Computed values

According to DFT (r2SCAN), FeV3 (space group Pm-3n) (-0.75% biaxial strain in the (001) plane) has an average DOS within approximately ±0.2 eV of the Fermi level of 0.752 states/eV per atom, an E_strained − E_unstrained of 2.092 meV atom⁻¹ and a mean biaxial stress (tension positive) of -3.730 GPa.